Simulation summary

Crystal	Symmetry	System	Functional	Remark	ΔEf [eV per atom]
Tl₂Cu₂HfSe₄	#12	-	HSE	-	-0.79
Rb₃KThSe₄	#1	-	r²SCAN	-	-1.60
BeCdSSe	#156	-	HSE	-	-0.71
MnFe₂Pt	#139	-	MS1	not the ground state; doubtful: it includes the strain energy of another functional's geometry	-0.15
MgHfPt₂Sb₂	#122	-	PET-OMAD-S (machine-learned potential)	-	-0.84
TiNbGe	#189	-	r2SCAN+SOC	doubtful: it includes the strain energy of another functional's geometry	-0.63
Ca₃InO	#221	-	SevenNet-0 (machine-learned potential)	-	-1.52
ordered TiPtS₁.₅Se₂.₅	#6	-	r2SCAN+SOC	doubtful: it includes the strain energy of another functional's geometry	-0.89
Sr₂ZnO₂I₂	#139	2D form, 1 ML	rVV10	-	-2.15
Sr₂HfS₄	#55	-	r2SCAN+SOC	doubtful: it includes the strain energy of another functional's geometry	-2.20
Mg₄Pd₅Au	#123	-	PET-OMat-S (machine-learned potential)	-	-0.63
La₄RhPd	#124	-	HSE	doubtful: it includes the strain energy of another functional's geometry	-0.58